First-principles data

Crystal  System  Theory  Remark  Unrelaxed charge transition level (0 → -1, initial-state geometry) with respect to the valence band top of Ge [eV]  Relaxation energy after the vertical transition from charge 0 to -1 [eV]  1D configuration coordinate offset ΔQ, charge states 0/-1 [amu^½ Å]
V_Ge near the SiO2/Ge(001) interface  depth 2.0 Å in Ge (interface 1), site coordinated by 4 Ge  HSE06  one site in one model; a metastable level; not converged with the cell's size; this method missed its lab check  0.42  0.28  12.8